Calculated properties

r2SCAN gives an O vacancy with added N near the interface of monoclinic HfO$_{2}$(001) on amorphous SiO$_{2}$ (2.5 Å into the monoclinic HfO2 from interface 1) (remark: one site in one model; a metastable level in HSE06; the same calculation in HSE06 missed its lab check) a defect level (+2/+1) measured from the valence band edge of monoclinic HfO$_{2}$ of 1.12 eV, a defect level (+1/0) measured from the valence band edge of monoclinic HfO$_{2}$ of 0.97 eV and a defect level (0/-1) measured from the valence band edge of monoclinic HfO$_{2}$ of 0.79 eV.